LDA gives MoIn4 (#71) (external pressure of 2 GPa) a net magnetization of 0.14 μB/atom.
WC predicts that MnSe2O6 (#14) (+3% strain applied along the [001] axis) has a net magnetization of 0.33 μB/atom.